Simulation summary

According to LDA, C10H12As2O4 (space group P-1) has a theoretical band gap of 3.79 eV. According to TM, CoN3Pd (space group R3c) (on the lattice of CoPdO3) has a theoretical band gap of 0.00 eV. According to HSEsol, Au4Hf2SSe5 (space group Pm) has a theoretical band gap of 0.55 eV. According to GW (G₀W₀@r2SCAN), ordered Rb0.5K0.5P3 (space group I422) has a theoretical band gap of 2.79 eV. According to HSE06, Li2MgS4Si (space group Aem2) has a theoretical band gap of 0.86 eV. At the vdW-DF-cx level, NiAs-type zirconium monotelluride shows a theoretical band gap of 0.00 eV. According to HSE06, CuNi4Pt5 (space group P4/mmm) has a theoretical band gap of 0.00 eV. At the HSE06 level, As4Ca5Ga2 (space group Cmce) (remark: doubtful) shows a theoretical band gap of 0.21 eV. According to PBEsol, AlIrLiNb (space group P4_222) has a theoretical band gap of 0.00 eV. At the rSCAN level, Br6TlV (space group F-43m) shows a theoretical band gap of 0.38 eV. According to PBEsol, Mg3Cu3P4 (space group P-43m) (on the lattice of Mg3Cu3As4) has a theoretical band gap of 0.00 eV. According to PBEsol, Ru6Ag6CuNi3 (space group Fmm2) (+2.25% shear strain between [001] and [100]) has a theoretical band gap of 0.00 eV. At the GW (G₀W₀@PBE) level, HfGeO4 (space group P-4m2) shows a theoretical band gap of 2.48 eV. At the HISS level, AuCoIn4Sr2 (space group Amm2) shows a theoretical band gap of 0.00 eV. At the r2SCAN level, Fe4PdPt (space group F-43m) (spins up-up-down-down) shows a theoretical band gap of 0.00 eV. At the TASK level, F6InNaTi (space group P312) shows a theoretical band gap of 2.83 eV. According to HSE06, Al4Ru5Ti (space group P4/mmm) (at 10 GPa) has a theoretical band gap of 0.00 eV. At the DD-RSH-CAM level, H4IInNa2O4 (space group P4/nmm) shows a theoretical band gap of 6.22 eV. According to PBEsol+DMFT, Co3InSn2 (space group P4mm) has a theoretical band gap of 0.00 eV. According to rev-vdW-DF2, C22H12N2O2S (space group P-1) (at 2 GPa) has a theoretical band gap of 0.73 eV. At the r2SCAN-L level, Nb2PtZr (space group Ama2) (at 3 GPa) shows a theoretical band gap of 0.00 eV. At the HISS level, CoOsZr2 (space group R-3m) (-1.5% biaxial strain in the (110) plane) (remark: not the ground state) shows a theoretical band gap of 0.00 eV. At the DD-RSH-CAM level, CaGeCl4 (space group C2/m) shows a theoretical band gap of 4.88 eV. At the HSE06 level, PdTeSe (space group Pmn21) shows a theoretical band gap of 0.00 eV.